First-principles data

DFT (PBEsol) predicts that CsBa2O6At (R-3) has a mh* (harmonic average over directions) of 1.762 mₑ, a Voigt–Reuss–Hill shear modulus of 16.62 GPa, a polycrystalline Young's modulus (Hill) of 44.27 GPa, an elastic stiffness constant C11 of 87.47 GPa and an elastic stiffness constant C12 of 42.45 GPa. DFT (PBEsol) gives SrLa2Ga3 (P4/mmm) a frequency of the lowest Γ-point optical mode (negative values denote imaginary frequencies) of 53.62 1/cm. PBEsol+DMFT gives MnPtCu2 (I4/mmm) a highest long-lived on-site d-electron moment in the paramagnetic (PM) phase of 3.788 μ_B and a max. instantaneous d moment of 3.901 μ_B. r2SCAN-L predicts that W6SiAs (Pm-3) (cell parameters taken from V6SiAs) has a calculated energy band gap of 0.00 eV. In the lab, BS (rhombohedral (r-BS), R-3m) shows an optical gap of 3.1 eV (powder, absorption onset at 400 nm, p-type, UV-vis absorption). CAM-B3LYP gives BS (P-3m1) (on the lattice of BSe) a calculated energy band gap of 5.91 eV. PET-MAD-S 1.6 (machine-learned potential) gives TiPd4 (I4/m) (remark: without LO-TO splitting) a highest Γ-point phonon frequency of 197 1/cm. hybrid DFT (HSE06) gives Mg2Sc2Au4B (I4/mmm) a formation enthalpy of -0.35 eV atom⁻¹. AM05 gives Cu4Hg2SiGeS8 (Pm) a calculated minimum direct band gap of 0.334 eV. DFT (PBEsol) predicts that GaSiCN (P3m1) has a formation enthalpy of -0.48 eV atom⁻¹. hybrid DFT (HSE06) gives Hg3Mg3ZnSe7 (R3) an average volume per atom of 27.1 Å³ per atom. DFT (r2SCAN) gives YSc5AlN7 (R3m) a formation enthalpy of -1.98 eV atom⁻¹. PET-MAD-S 1.6 (machine-learned potential) predicts that MgCdHg2Se4 (Pm) has a formation enthalpy of -0.68 eV atom⁻¹. DFT (r2SCAN) predicts that In3AlAs3Sb (Pm) (remark: without LO-TO splitting) has a highest Γ-point phonon frequency of 324 1/cm. hybrid DFT (HSE06) predicts that GaBAsSb (P3m1) (remark: doubtful) has a calculated minimum direct band gap of 0.457 eV. hybrid DFT (HSE06) predicts that Li2YO6I (R-3) has a calculated energy band gap of 4.86 eV. optB88-vdW gives TiGe (P4/mmm) an average volume per atom of 15.9 Å³ per atom.